Crystal  Space group  System  Method  Remark  Result  experiment
La3Si2C2  I4/mmm  (100) surface, 9.5 Å film  DFT-PBEsol  -  surface energy 1.3 J/m²  -
VLi3F6  C2/c  neutral vanadium-on-Li antisite (site 5 of 5), 60-atom supercell, elemental reference states  DFT-PBEsol  -  formation energy 2.9 eV  -
SnSiGe2  P1  neutral missing Ge atom (site 3 of 8), 32-atom supercell, elemental reference states  hybrid DFT (HSE06)  doubtful: it includes the strain energy of another functional's geometry  formation energy 2.5 eV  -
Ni2LaBaAs2  P-3m1  (11-20) surface, film thickness 6.2 Å  DFT-PBEsol  -  work function 3.4 eV  -
Sb2S3  P-1  -  r2SCAN+D3(BJ)  -  lattice constant a 6.218 Å; lattice constant b 8.821 Å; lattice constant c 10.72 Å; density 3.995 g/cm³; mean distance to the nearest neighbour 2.451 Å; mean spacing of the layers 5.149 Å  Sb2S3 (orthorhombic, Pnma): density 4.562 g/cm³ (298 K)
SrIr2P2  P32  Pt substituting for Ir (site 2 of 2), 1 in 18  DFT (r2SCAN)  -  lattice constant a 6.756 Å; lattice constant c 7.111 Å; mean distance from the doped site to its 4 nearest neighbours 2.352 Å; change in volume per atom 0.540 %  -
Pd3La2MgAs4  P-4m2  Ca at the Mg position, 1 out of 4  DFT (r2SCAN)  -  substitution energy -0.4 eV  -
Rh3WMg2  P4/mmm  -  rev-vdW-DF2  -  density of states within about 0.4 eV of the Fermi level 0.633 states/eV per atom  -
HgTl2SiTe4  I-42m  -  revPBE0  -  calculated widest gap near the Fermi level 1.788 eV; calculated gap between filled and empty levels 1.788 eV  -
InPtZr  F-43m  -  DFT (r2SCAN)  -  formation energy -0.9 eV per atom  -
BaKSb  F-43m  -  DFT (r2SCAN)  -  volume 47 Å³ per atom  -
ZnNiHf2N  P4/nmm  (101) surface, film thickness 13.0 Å  DFT-PBEsol  -  density of states within about 0.2 eV of the Fermi level 0.540 states/eV per atom  -
cotunnite-type MnF2  -  (001) surface, film thickness 6.9 Å  DFT (r2SCAN)  not the ground state  largest spin moment on one atom 4.411 μB  -
MnCaF6  Fm-3m  (001) surface, film thickness 4.0 Å  hybrid DFT (HSE06)  -  electron affinity 5.5 eV  -
Al3RuNb2  P63/mmc  (10-10) surface, film thickness 4.5 Å  DFT-PBEsol  -  calculated band gap 0.0 eV  -
ZnPt4Hf2Mg  R-3m  (10-10) surface, film thickness 6.5 Å  DFT-PBEsol  -  density of states within about 0.2 eV of the Fermi level 0.500 states/eV per atom  -
LaYPt2  Amm2  -  r2SCAN+SOC  -  formation energy -1.3 eV per atom  -
LaSbP2  Cm  (010) surface, 15.9 Å film  PBEsol+D3(BJ)  doubtful: the gap is so narrow that the bands may be crossed or inverted  calculated smallest direct gap 0.147 eV  -
AgBGeO4  I-4  (100) surface, 12.1 Å film  LAK  -  calculated band gap 2.1 eV  -
AuPd3Te8  C2/m  As at the Au position, 1 out of 4  r2SCAN-L  doubtful: it includes the strain energy of another functional's geometry  substitution energy 0.4 eV  -
In2PtMg6  P31m  Ga at the In position, 1 out of 12  PET-OMAD-S (machine-learned potential)  -  substitution energy 0.0 eV  -
CoLaC  P21/c  -  r2SCAN+rVV10  -  density of states within about 0.4 eV of the Fermi level 0.468 states/eV per atom  -
Co2Mn3Te6  R-3  -  DFT (LDA)  -  density of states within about 0.4 eV of the Fermi level 0.868 states/eV per atom; spin polarisation near the Fermi level -16.10 %; largest spin moment on one atom 2.997 μB  -
MoVO5  P4/n  -  PBEsol+DMFT  -  largest lasting moment of a d shell in the paramagnet 0.946 μB; largest instantaneous moment of a d shell 1.611 μB  -
ThNa2F6  P321  O at the F position (3-fold site), 1 out of 18  rMS-RPBEl  -  calculated gap between filled and empty levels 1.981 eV  -
ZnTe  P6422  W at the Zn position, 1 out of 12  DFT-PBEsol  -  substitution energy 4.4 eV  -
IrGe4  P3121  Pt at the Ir position, 1 out of 6  DFT (LDA)  -  density of states within about 0.4 eV of the Fermi level 0.235 states/eV per atom  -
Pb3O4  Pbam  As at the Pb position (site 1 of 2), 1 out of 12  SOGGA  doubtful: it includes the strain energy of another functional's geometry  substitution energy -0.6 eV  -
Be3MgC4N8  I222  -  DFT-PBEsol  -  mean electron effective mass 0.68 electron masses  -
AuAg3  I4/mmm  neutral Ag vacancy (site 1 of 2), 32-atom cell, Au-rich  DFT-PBEsol  -  formation energy 1.0 eV  -
TaTlF6  R-3m  (11-20) surface, film thickness 11.6 Å  hybrid DFT (HSE06)  -  electron affinity 3.3 eV  -
TaN  P-62m  Co substituting for Ta (6-fold site), 1 in 18  hybrid DFT (HSE06)  -  density of states within about 0.4 eV of the Fermi level 0.107 states/eV per atom  -